Simulation summary

Within CCSD(T)//PBE0-D3(BJ), the gas-phase reaction Mo(NMe2)4 → MoH(NMe2)3 + MeN=CH2 (remark: not checked against measurements; a ground state's spin is unsure) is found to have a reaction enthalpy change, ΔH_rxn (298 K) of 181.6 kJ/mol.
Within r2SCAN-D4//ωB97X-D3(BJ), the homogeneous gas reaction WOCl4 + H2 → WH(OH)Cl4 (addition route) (remark: not checked against measurements) is found to have an enthalpy change from reactants to products at 298 K of 87.5 kJ/mol.
Within PBE0-D3(BJ), the gas-phase reaction SiMe3(NEtMe) → SiHMe3 + MeN=CHMe (remark: not checked against measurements) is found to have a reaction enthalpy change, ΔH_rxn (298 K) of 133.1 kJ/mol and an entropy of reaction at 298 K and 1 bar of 164 J/(mol K).
Within PW6B95-D3(BJ)//ωB97X-D3(BJ), the gas-phase reaction CoCp2 + SiH(NH2)3 → CoHCp + Si(NH2)3(cyclo[CHCHCHCHCH]) (second reactant: a molecular model of a hydride on nitride; surface modeled: silicon nitride) (remark: not checked against measurements) is found to have an enthalpy change from reactants to products at 298 K of 151.9 kJ/mol.
Within CCSD(T)//ωB97X-D3(BJ), the homogeneous gas reaction MoO2I2 + Si2H6 → MoO(SiH3O)(SiH3)I2 (addition route) (remark: not checked against measurements) is found to have an enthalpy change from reactants to products at 298 K of -65.9 kJ/mol.
Within RPBE//PBE0-D3(BJ), the gas-phase reaction Rh(cod)Cp → Rh(cod) + Cp (cod: 1,5-cyclooctadiene) (remark: not checked against measurements) is found to have a molar enthalpy of reaction at 298 K of 310.4 kJ/mol.
Within PBE0-D3(BJ), the gas-phase reaction Ru(tmm)(CO)3 → Ru(tmm)(CO)2 + CO (tmm: trimethylenemethane) (remark: the same calculation in ωB97M-V missed its lab check) is found to have a molar enthalpy of reaction at 298 K of 197.3 kJ/mol and an entropy of reaction at 298 K and 1 bar of 165 J/(mol K).
the gas-phase reaction Al(C2H5)Cl2 → Al(CH2)Cl2 + CH3 was studied in ωB97M-V//PBE0-D3(BJ) (remark: not checked against measurements), where its molar enthalpy of reaction at 298 K equals 351.3 kJ/mol.
Within r2SCAN-D4//PBE0-D3(BJ), the gas-phase reaction CH2C(OH)CHCO → CH2C(CH)OH + CO (remark: not checked against measurements; a species has a lower, rearranged form) is found to have a molar enthalpy of reaction at 298 K of 293.3 kJ/mol.
the gas-phase reaction Ta(CH3O)5 → TaH(CH3O)4 + HCHO was studied in CCSD(T)//PBE0-D3(BJ) (remark: not checked against measurements), where its molar enthalpy of reaction at 298 K equals 217.4 kJ/mol.
Within r2SCAN-D4//PBE0-D3(BJ), the gas-phase reaction Bi(OiPr)3 + NH3 → Bi(NH2)(OiPr)2 + iPrOH (remark: not checked against measurements) is found to have a reaction enthalpy change, ΔH_rxn (298 K) of 39.0 kJ/mol.
the gas-phase reaction AlMe2(OtBu) → AlMe2(OH) + Me2C=CH2 was studied in CCSD(T)//PBE0-D3(BJ) (remark: not checked against measurements), where its reaction enthalpy change, ΔH_rxn (298 K) equals 55.5 kJ/mol.
the gas-phase reaction SiH3(NMe2) + NH3 → SiH3(NH2) + HNMe2 was studied in ωB97M-V//PBE0-D3(BJ) (remark: not checked against measurements), where its reaction enthalpy change, ΔH_rxn (298 K) equals 3.6 kJ/mol, its ΔG_rxn at 298 K and 1 bar equals -1 kJ/mol, its ΔG_rxn at 500 K and 1 bar equals -5 kJ/mol and its ΔG_rxn at 700 K and 1 bar equals -8 kJ/mol.
Within PBE0-D3(BJ), the gas-phase reaction Y(NEt2)3 + NH3 → Y(NH2)(NEt2)2 + HNEt2 (remark: not checked against measurements) is found to have a reaction enthalpy change, ΔH_rxn (298 K) of 11.3 kJ/mol and an entropy of reaction at 298 K and 1 bar of 70 J/(mol K).
Within ωB97M-V//ωB97X-D3(BJ), the gas-phase insertion B(CH3)3 + SiH2 → CH3B(CH3)SiH2CH3 is found to have an enthalpy change from reactants to products at 298 K of -187.1 kJ/mol, a reaction free energy ΔG at 100 °C and 1 bar of -134.9 kJ/mol, a reaction free energy ΔG at 200 °C and 1 bar of -121.2 kJ/mol, a reaction free energy ΔG at 300 °C and 1 bar of -107.6 kJ/mol and a reaction free energy ΔG at 400 °C and 1 bar of -94.3 kJ/mol.
Within ωB97M(2)//PBE0-D3(BJ), the gas-phase reaction cyclo[CH2CH2CH2CH2CH2] → cyclo[CH2CH2CH2CHCH] + H2 (remark: not checked against measurements) is found to have a molar enthalpy of reaction at 298 K of 116.8 kJ/mol.
the gas-phase reaction Mo(NtBu)2H(NMe2) → Mo(NtBu)2 + HNMe2 was studied in r2SCAN-D4//PBE0-D3(BJ) (remark: not checked against measurements; a ground state's spin is unsure), where its reaction enthalpy change, ΔH_rxn (298 K) equals 278.3 kJ/mol.
Within ωB97M-V//ωB97X-D3(BJ), the gas-phase oxidative addition Ir(acac)(cod) + HCl → IrH(acac)(cod)Cl (acac: acetylacetonate, cod: 1,5-cyclooctadiene) (remark: this method missed its lab check on transition metals' reaction enthalpies) is found to have an enthalpy change from reactants to products at 298 K of -61.0 kJ/mol, a reaction free energy ΔG at 100 °C and 1 bar of -4.5 kJ/mol, a reaction free energy ΔG at 200 °C and 1 bar of 10.9 kJ/mol, a reaction free energy ΔG at 300 °C and 1 bar of 26.2 kJ/mol and a reaction free energy ΔG at 400 °C and 1 bar of 41.5 kJ/mol.
the gas-phase reaction BMe2(NiPr2) → BHMe2 + iPrN=CMe2 was studied in ωB97M(2)//PBE0-D3(BJ) (remark: not checked against measurements), where its reaction enthalpy change, ΔH_rxn (298 K) equals 190.3 kJ/mol.
Within r2SCAN-D4//ωB97X-D3(BJ), the gas-phase protolysis Ru(dmpd)2 + HCOOH → Ru(HCOO)(dmpd) + Hdmpd (Hdmpd: 2,4-dimethyl-1,3-pentadiene, dmpd: 2,4-dimethylpentadienyl) (remark: the same calculation in ωB97M-V missed its lab check on transition metals' reaction enthalpies) is found to have an enthalpy change from reactants to products at 298 K of 74.4 kJ/mol.
Within PBE0-D3(BJ), the gas-phase reaction PdCp(allyl) + HF → PdCpF + propene (remark: not checked against measurements; a ground state's spin is unsure) is found to have a reaction enthalpy change, ΔH_rxn (298 K) of 130.9 kJ/mol and an entropy of reaction at 298 K and 1 bar of 75 J/(mol K).
the gas-phase silylation reaction TiF4 + SiHCl3 → Ti(SiCl3)F3 + HF was studied in CCSD(T)//ωB97X-D3(BJ) (remark: not checked against measurements), where its enthalpy change from reactants to products at 298 K equals 190.6 kJ/mol.
Within r2SCAN-D4//PBE0-D3(BJ), the gas-phase reaction SiH2F2 → SiF2 + H2 (remark: not checked against measurements) is found to have a molar enthalpy of reaction at 298 K of 154.1 kJ/mol.
gas-phase abstraction from GeCl2 by CH3 to form GeCl and CH3Cl was studied in PW6B95-D3(BJ)//ωB97X-D3(BJ), where its enthalpy change from reactants to products at 298 K equals 55.2 kJ/mol.
the gas-phase reaction MoOF4 + Si(NH2)4 → Mo(NHSi(NH2)3)(OH)F4 (second reactant: a molecular model of an amino group; surface modeled: silicon nitride) was studied in PW6B95-D3(BJ)//ωB97X-D3(BJ) (ωB97X-V for some structures) (remark: not checked against measurements; a species has a lower, rearranged form), where its enthalpy change from reactants to products at 298 K equals 28.0 kJ/mol.
the gas-phase reaction Ge(NEtMe)2 → GeH(NEtMe) + MeN=CHMe was studied in PBE0-D3(BJ) (remark: not checked against measurements), where its reaction enthalpy change, ΔH_rxn (298 K) equals 127.8 kJ/mol and its entropy of reaction at 298 K and 1 bar equals 189 J/(mol K).
Within PBE0-D3(BJ), the gas-phase reaction SiMe3(NC4H8) + NH3 → SiMe2(NH2)(NC4H8) + CH4 (NC4H8: pyrrolidino) is found to have a reaction enthalpy change, ΔH_rxn (298 K) of -60.4 kJ/mol and an entropy of reaction at 298 K and 1 bar of -6 J/(mol K).
Within ωB97M(2)//PBE0-D3(BJ), the gas-phase reaction In(NEt2)3 + NH3 → In(NH2)(NEt2)2 + HNEt2 (remark: not checked against measurements) is found to have a reaction enthalpy change, ΔH_rxn (298 K) of -0.4 kJ/mol.
the gas-phase reaction AlH2(Me-amd) → AlH(Me-amd) + H (Me-amd: N,N'-dimethylacetamidinate) was studied in r2SCAN+rVV10//PBE0-D3(BJ) (remark: not checked against measurements), where its molar enthalpy of reaction at 298 K equals 347.1 kJ/mol.
Within ωB97M-V//PBE0-D3(BJ), the gas-phase reaction Ir(hfac)(CO)2 + NH3 → Ir(NH2)(CO)2 + Hhfac (hfac: hexafluoroacetylacetonato) (remark: not checked against measurements) is found to have a reaction enthalpy change, ΔH_rxn (298 K) of 141.1 kJ/mol, a ΔG_rxn at 298 K and 1 bar of 126 kJ/mol, a ΔG_rxn at 500 K and 1 bar of 114 kJ/mol and a ΔG_rxn at 700 K and 1 bar of 102 kJ/mol.
Within rev-vdW-DF2//PBE0-D3(BJ), the gas-phase reaction Al(C2H5)2(acac) → Al(CH3C(O)CHC(CH2)O)(C2H5) + C2H6 (acac: acetylacetonate) (remark: not checked against measurements) is found to have a molar enthalpy of reaction at 298 K of 87.0 kJ/mol.
the gas-phase reaction CH3CH2CH2N(CH3)CH3 → HN(CH3)2 + CH3CHCH2 was studied in ωB97M-V//PBE0-D3(BJ) in PySCF (remark: not checked against measurements), where its molar enthalpy of reaction at 298 K equals 76.8 kJ/mol.